Relaxed structures from a DFT study of a Ga vacancy near the interface of SiO2 on the polar faces of GaN

They can include metastable forms and reference structures, such as a clean host or a free molecule. Learned potentials proposed many of the starting structures, and made any amorphous part.

A periodic cell (Ga157H12N150O146Si66, charge +1), relaxed in HSE06:
531
Lattice="11.0371 11.4701 0 -11.9201 11.4701 0 0.483 -0.349 25.1699" pbc="T T T"
N -9.174 8.86 0.448
N 2.3 8.861 0.439
N -3.021 7.217 0.51
N -3.462 18.688 0.514
N -6.886 11.124 0.618
N 4.59 11.128 0.608
N -2.1 4.196 0.705
N 3.221 5.743 0.717
N 0.115 6.491 0.718
N -6.069 8.022 0.697
N 5.41 8.023 0.693
N -2.539 15.665 0.707
N 5.804 16.364 0.75
N 2.78 17.216 0.723
N -0.323 17.962 0.725
N -0.774 9.575 0.829
N -5.674 16.36 0.75
N -1.21 21.046 0.831
N -1.168 1.202 0.912
N 1.006 3.479 0.854
N -3.761 10.362 0.856
N 7.72 10.365 0.855
N -10.032 11.941 0.858
N 1.443 11.943 0.851
N -1.611 12.671 0.914
N -4.725 13.405 0.908
N 6.753 13.412 0.901
N 0.566 14.951 0.857
N -7.813 14.2 0.971
N 3.666 14.206 0.968
Ga -7.406 9.359 1.224
Ga 4.069 9.362 1.208
Ga -3.468 5.446 1.262
Ga 1.876 7.073 1.254
Ga -1.228 7.747 1.252
Ga -4.282 8.556 1.327
Ga 7.198 8.559 1.32
Ga -10.449 10.099 1.32
Ga 1.023 10.102 1.31
Ga 3.272 12.369 1.345
Ga -3.908 16.913 1.258
Ga 1.438 18.545 1.268
Ga -1.665 19.218 1.254
Ga -2.504 2.446 1.437
Ga 2.76 4.003 1.431
Ga -0.359 4.751 1.361
Ga 4.995 6.212 1.365
Ga -5.164 11.593 1.392
Ga 6.315 11.6 1.376
Ga -8.203 12.362 1.358
Ga -2.946 13.914 1.44
Ga 2.319 15.479 1.437
Ga -0.8 16.222 1.366
Ga 4.554 17.684 1.374
Ga 0.562 1.714 1.501
Ga -2.027 10.901 1.495
Ga 9.457 10.902 1.491
Ga 0.118 13.186 1.499
Ga -6.045 14.664 1.524
Ga 5.434 14.67 1.526
N 1.889 7.055 3.238
N -1.234 7.785 3.244
N -7.392 9.327 3.225
N 4.084 9.331 3.217
N -1.671 19.256 3.245
N -0.337 4.733 3.321
N -3.425 5.506 3.256
N -6.498 6.266 3.316
N 4.98 6.264 3.312
N -4.294 8.545 3.281
N 7.186 8.547 3.279
N 1.012 10.083 3.274
N 6.308 11.607 3.337
N -8.247 12.37 3.339
N 3.228 12.376 3.327
N -0.779 16.205 3.325
N -3.863 16.974 3.25
N 1.452 18.527 3.253
N 0.576 21.549 3.285
N 0.579 1.687 3.423
N 2.76 3.984 3.366
N -2.067 10.856 3.419
N 9.417 10.856 3.416
N -5.173 11.6 3.352
N 0.136 13.159 3.422
N -2.974 13.919 3.394
N 8.506 13.919 3.391
N -6.058 14.668 3.439
N 5.421 14.673 3.44
N 2.319 15.46 3.371
Ga 3.201 5.777 3.927
Ga 0.111 6.532 3.896
Ga -2.978 7.27 3.933
Ga -6.07 8.059 3.921
Ga 5.407 8.06 3.891
Ga -9.135 8.825 3.93
Ga 2.333 8.823 3.905
Ga -0.744 9.55 3.94
Ga 4.54 11.101 3.934
Ga 2.77 17.252 3.946
Ga -0.325 18.003 3.902
Ga -3.413 18.736 3.921
Ga -1.181 21.02 3.945
Ga -1.194 1.181 4.02
Ga 0.993 3.483 3.993
Ga -2.11 4.252 3.959
Ga -5.168 5.009 3.976
Ga -3.848 10.323 3.968
Ga 7.634 10.334 3.95
Ga -6.94 11.087 3.96
Ga -10.014 11.855 3.964
Ga 1.464 11.857 3.957
Ga -1.637 12.65 4.021
Ga -4.734 13.378 4.009
Ga 6.745 13.384 4.004
Ga -7.842 14.159 4
Ga 3.636 14.163 3.997
Ga 0.553 14.955 3.994
Ga -2.549 15.72 3.961
Ga -5.604 16.471 3.962
N 0.992 3.468 5.927
N -2.113 4.251 5.912
N -5.179 5.01 5.925
N 3.212 5.767 5.875
N 0.12 6.527 5.875
N -2.979 7.282 5.898
N -6.059 8.056 5.895
N 5.417 8.058 5.891
N -9.134 8.834 5.894
N 2.332 8.828 5.868
N -0.738 9.561 5.896
N -3.849 10.328 5.925
N 7.63 10.337 5.908
N -6.939 11.095 5.926
N 4.546 11.109 5.899
N -10.03 11.855 5.92
N 1.451 11.855 5.916
N -4.751 13.392 5.947
N 6.729 13.393 5.944
N 0.551 14.938 5.928
N -2.556 15.722 5.917
N -5.614 16.475 5.911
N 2.781 17.24 5.894
N -0.321 17.998 5.879
N -3.418 18.746 5.887
N -1.181 21.03 5.903
N -1.638 12.638 5.97
N 9.839 12.639 5.971
N -7.848 14.172 5.955
N 3.631 14.172 5.95
Ga 2.743 3.999 6.549
Ga -0.337 4.736 6.522
Ga 4.974 6.272 6.5
Ga 1.896 7.041 6.49
Ga -1.216 7.795 6.529
Ga 7.184 8.555 6.503
Ga 4.095 9.328 6.487
Ga -2.071 10.823 6.537
Ga 9.41 10.825 6.538
Ga 3.206 12.373 6.542
Ga -2.985 13.926 6.532
Ga 8.494 13.93 6.53
Ga -6.066 14.692 6.55
Ga 5.412 14.696 6.548
Ga 2.303 15.473 6.549
Ga -0.777 16.206 6.525
Ga 1.46 18.514 6.5
Ga -1.655 19.264 6.532
Ga 0.591 1.676 6.558
Ga -3.431 5.516 6.585
Ga -4.297 8.551 6.563
Ga -7.372 9.315 6.569
Ga 1.006 10.085 6.559
Ga -5.17 11.602 6.561
Ga 6.311 11.608 6.553
Ga -8.274 12.367 6.551
Ga 0.149 13.147 6.558
Ga -3.872 16.983 6.586
Ga 4.537 17.748 6.566
Ga 0.568 21.555 6.57
N 4.921 6.04 8.438
N 1.919 7.04 8.428
N 7.407 8.626 8.445
N 3.939 9.495 8.426
N 1.481 18.517 8.43
N 0.604 1.667 8.518
N 2.705 4.005 8.497
N -0.344 4.715 8.469
N -1.222 7.798 8.487
N -4.286 8.557 8.53
N -7.357 9.315 8.546
N 1.002 10.095 8.544
N -2.05 10.811 8.489
N 9.435 10.816 8.495
N -5.161 11.607 8.52
N 6.325 11.617 8.522
N -8.282 12.372 8.505
N 3.196 12.383 8.501
N 0.164 13.138 8.518
N -3.002 13.924 8.462
N 8.478 13.927 8.461
N -6.079 14.698 8.504
N 5.4 14.703 8.499
N 2.271 15.485 8.493
N -0.784 16.184 8.472
N 4.542 17.744 8.531
N -1.665 19.266 8.494
N 0.567 21.561 8.55
N -3.451 5.512 8.55
N -3.894 16.978 8.563
Ga 0.141 6.516 8.995
Ga -1.653 12.641 9.005
Ga 9.828 12.652 9.009
Ga -0.282 17.985 8.998
Ga -2.113 4.226 9.12
Ga -6.937 11.131 9.118
Ga 4.562 11.19 9.142
Ga -4.755 13.41 9.124
Ga 6.724 13.435 9.127
Ga -7.876 14.195 9.06
Ga 3.605 14.214 9.056
Ga -2.544 15.683 9.127
Ga 1.888 20.266 9.136
Ga 0.962 3.455 9.181
Ga 3.164 5.763 9.201
Ga -2.975 7.285 9.193
Ga -6.022 8.026 9.198
Ga 2.282 8.775 9.151
Ga -0.747 9.544 9.2
Ga -3.81 10.339 9.159
Ga 7.679 10.394 9.194
Ga -10.017 11.863 9.222
Ga 1.461 11.869 9.22
Ga 0.532 14.929 9.18
Ga 5.819 16.461 9.234
Ga 2.769 17.247 9.171
Ga -3.395 18.721 9.229
Ga -1.175 21.012 9.208
Ga -5.626 16.433 9.275
N 0.227 6.522 10.862
N -1.685 12.652 10.881
N 9.79 12.654 10.886
N -7.937 14.227 10.945
N 3.548 14.229 10.94
N -0.223 17.986 10.863
N -2.124 4.209 11.057
N 3.231 5.768 11.118
N 2.385 8.792 11.08
N -3.736 10.367 11.106
N 7.741 10.367 11.132
N -6.947 11.149 11.102
N 4.543 11.148 11.107
N -4.795 13.423 11.071
N 6.683 13.423 11.078
N -2.568 15.677 11.067
N 2.783 17.235 11.095
N 1.93 20.27 11.085
N 0.891 3.429 11.205
N -2.971 7.271 11.17
N -5.996 8.051 11.217
N -0.686 9.484 11.242
N 0.453 14.897 11.204
N 5.774 16.426 11.248
N -3.415 18.739 11.193
N -9.995 11.875 11.28
N 1.492 11.875 11.277
N -5.705 16.42 11.275
N -1.132 20.953 11.251
Ga -7.352 9.338 11.463
Ga 4.101 9.369 11.521
Ga -0.381 4.845 11.6
Ga -0.818 16.31 11.603
Ga 0.433 1.573 11.695
Ga -1.134 7.593 11.664
N 5.477 8.064 11.725
Ga -1.942 10.908 11.668
Ga 9.551 10.916 11.683
Ga -5.121 11.624 11.69
Ga 6.363 11.637 11.72
Ga -8.177 12.511 11.727
Ga 3.302 12.528 11.738
Ga -0.009 13.042 11.695
Ga -2.997 13.879 11.653
Ga 8.482 13.892 11.655
Ga -6.203 14.567 11.73
Ga 5.278 14.594 11.718
Ga -1.56 19.061 11.679
Ga 2.705 3.983 11.789
Ga -3.461 5.452 11.766
Ga 1.887 6.998 11.792
Ga 2.272 15.47 11.782
Ga -3.897 16.911 11.791
Ga 1.453 18.469 11.776
Ga -4.212 8.621 11.879
Ga 1.089 10.039 11.913
Ga 0.658 21.501 11.921
Ga 7.356 8.64 11.972
Ga 4.47 17.739 11.954
Ga 4.89 6.18 12.056
O -0.853 6.048 13.047
O -1.303 17.52 13.052
O -0.952 11.803 13.166
O 10.508 11.81 13.18
O -7.043 13.533 13.207
O 4.44 13.508 13.198
H 2.724 3.955 13.32
H 1.674 6.949 13.305
H 2.288 15.388 13.31
H 1.219 18.408 13.287
O -5.271 11.326 13.432
O 6.202 11.258 13.444
O -2.963 13.465 13.414
O 8.505 13.479 13.417
O -3.284 5.295 13.551
O 1.531 9.76 13.639
O -3.734 16.784 13.576
O -4.089 8.956 13.667
O 7.52 8.969 13.749
O -10 9.772 13.664
O 4.345 17.854 13.776
O 4.784 6.288 13.871
Si -1.872 5.583 14.243
Si -2.087 12.401 14.238
Si 9.388 12.43 14.253
Si -2.31 17.05 14.256
Si -4.407 10.374 14.39
Si 7.101 10.38 14.442
O -2.973 11.125 14.718
O 8.495 11.181 14.778
Si -6.967 13.902 14.816
Si 4.514 13.887 14.807
O 3.176 8.062 14.922
O -5.856 15.098 14.894
O 5.617 15.092 14.874
O 2.701 19.531 14.913
O -1.32 4.267 14.972
Si -9.098 9.485 14.953
Si 2.399 9.48 14.953
O -7.929 10.62 14.975
O 3.563 10.618 14.982
O -1.764 15.717 14.955
Si 3.482 18.133 15.114
Si 3.912 6.65 15.186
O -1.868 6.833 15.268
O -8.416 14.404 15.321
O 3.065 14.374 15.324
O 2.377 16.939 15.301
O -2.295 18.286 15.296
O 2.775 5.494 15.381
O -0.881 1.703 15.455
O -1.33 13.147 15.451
O 0.981 3.502 15.729
O 6.118 10.248 15.732
O -5.368 10.261 15.701
O -6.516 12.667 15.737
O 4.984 12.659 15.731
O 0.543 14.959 15.677
Si -1.022 14.668 15.931
Si 2.05 15.485 15.924
Si -0.587 3.219 15.953
Si 2.489 4.015 15.969
O -4.108 5.824 16.023
Si -6.742 11.078 15.983
Si 4.746 11.075 15.994
O -4.554 17.307 16.047
Si -5.141 15.779 16.183
Si 6.333 15.771 16.166
O 1.515 9.551 16.286
O 1.081 21.03 16.305
Si -2.967 6.931 16.438
O -6.698 6.768 16.525
Si -3.4 18.401 16.459
O 4.769 6.771 16.591
O -3.299 8.505 16.667
O 8.191 8.505 16.684
O -4.009 14.768 16.717
O 7.456 14.754 16.71
O -0.988 9.848 16.853
O -1.423 21.322 16.869
O -6.293 15.901 17.318
O 5.178 15.904 17.295
O -1.144 3.346 17.483
O 2.658 4.075 17.549
Si -2.463 9.632 17.494
Si 0.484 9.574 17.504
Si 9.025 9.634 17.513
O -7.23 10.805 17.497
O 4.245 10.804 17.502
O -1.564 14.806 17.465
O 2.179 15.586 17.506
Si 0.05 21.049 17.518
O -3.371 10.956 17.685
O 8.117 10.957 17.703
Si 4.825 17.395 17.846
Si 5.274 5.911 17.895
O -2.369 6.445 17.858
O -2.803 17.917 17.879
Si -2.672 3.192 18.057
Si -3.089 14.66 18.054
O 0.529 8.151 18.296
O 0.093 19.626 18.311
O -10.577 10.784 18.535
O 0.901 10.78 18.518
O -4.88 6.421 18.674
O 6.611 6.401 18.715
O -3.337 13.273 18.82
O 8.123 13.279 18.832
Si 2.751 4.843 18.948
Si 2.307 16.326 18.916
O 3.621 17.28 18.909
O 4.074 5.785 18.96
O -2.1 9.186 19.012
O 9.383 9.185 19.03
Si -7.035 11.286 19.03
Si 4.445 11.276 19.038
Si -3.906 11.774 18.994
Si 7.574 11.773 19.009
O -3.137 4.351 19.098
Si -3.35 5.959 19.057
O -3.543 15.812 19.108
Si -3.773 17.417 19.08
O 1.462 5.788 19.197
O -5.493 11.737 19.156
O 5.987 11.718 19.167
O 1.019 17.258 19.211
O -7.922 12.62 19.291
O 3.564 12.612 19.294
Si 0.989 7.284 19.589
Si 0.559 18.758 19.601
O 2.468 15.11 19.944
O 2.885 3.641 19.993
O -7.447 10.04 20.009
O 4.029 10.026 20.008
Si 0.754 11.318 20.047
Si -10.722 11.314 20.065
O 2.264 8.028 20.24
O 1.841 19.498 20.243
O 1.652 1.379 20.293
O -3.322 11.071 20.337
O 1.209 12.855 20.268
Si -8.794 13.552 20.3
Si 2.686 13.556 20.285
O -2.883 6.619 20.445
Si -2.042 10.095 20.357
Si 9.439 10.096 20.375
O 8.161 11.075 20.354
O -0.779 11.091 20.476
O 10.702 11.089 20.497
O -3.304 18.076 20.467
O -0.252 7.12 20.64
O -0.677 18.603 20.66
Si -8.6 9.36 20.939
Si 2.867 9.358 20.934
O -9.795 10.44 21.049
O 1.681 10.448 21.036
Si -1.713 7.356 21.287
Si -2.14 18.829 21.303
O -1.994 8.942 21.472
O -2.437 20.411 21.487
O -7.959 13.65 21.676
O 3.504 13.658 21.672
O 4.912 11.522 22.342
O -6.56 11.514 22.352
O -8.229 8.925 22.467
O 3.239 8.923 22.461
O -1.831 6.754 22.812
Si -7.086 12.947 22.815
Si 4.384 12.955 22.807
O -2.258 18.23 22.83
O -5.747 8.964 23.425
O 5.726 8.965 23.419
O 4.933 4.495 23.5
O -0.419 4.602 23.547
O 1.128 7.649 23.521
O 4.491 15.972 23.502
O 0.697 19.117 23.526
O -1.69 2.238 23.624
O -3.113 4.419 23.645
O 2.336 5.048 23.565
O -5.883 13.72 23.584
O -2.135 13.709 23.625
O 5.588 13.725 23.577
O -3.552 15.894 23.649
O -0.856 16.071 23.552
O 1.895 16.514 23.57
O 1.125 1.182 23.749
O -4.505 6.57 23.663
O 6.976 6.57 23.66
O 0.677 12.657 23.744
O 4.277 6.921 23.813
O -3.159 8.641 23.837
O 8.313 8.64 23.842
Si 2.294 8.702 23.778
Ga -5.872 10.702 23.791
O -1.569 10.655 23.846
Ga 5.604 10.706 23.778
O 9.909 10.656 23.846
O -4.13 11.228 23.829
O 7.347 11.227 23.827
O 3.83 18.396 23.82
Si 1.864 20.169 23.784
Ga 0.77 5.899 23.925
Si -2.951 7.056 23.938
O -9.815 10.199 23.884
O 1.656 10.203 23.876
Ga 0.332 17.369 23.931
Si -3.39 18.526 23.943
Si -1.684 3.776 24.05
O -8.216 12.504 23.961
O 3.257 12.507 23.956
Ga -5.313 15.481 23.964
Ga 6.164 15.484 23.963
Ga -0.621 0.897 24.104
Si 3.784 5.391 24.088
Si -5.741 7.563 24.098
Si 5.739 7.564 24.091
Ga -1.067 12.368 24.105
Si -2.124 15.246 24.052
Si 3.341 16.864 24.095
Si -3.034 10.171 24.258
Si 8.445 10.172 24.256
Si -9.6 11.747 24.268
Si 1.872 11.752 24.262
H 1.497 3.071 25.002
H -0.351 9.349 24.984
H 7.209 13.033 25.047
H 1.058 14.548 25.005
H -0.78 20.818 24.986
H -4.27 13.019 25.053
H -7.247 13.864 25.127
H 4.232 13.878 25.124
